Simulation summary

[r²SCAN on HSE06 geometries] hexagonal BN, hydrogen–carbon defect pair (Hᵢ–C(B)), at the measured lattice, charge +1, spin 1/2, about C3v symmetry, nucleus: B with 3 N at 1.44 to 1.46 Å, 4.59 Å from the atom with the most spin, mean of 3 alike (remark: this charge is never the stable one; in a test radical the isotropic part was over 25% off the all-electron value): isotropic ¹¹B hyperfine coupling constant = -1.75 MHz, b(¹¹B) (A∥ = a + 2b) = 0.35 MHz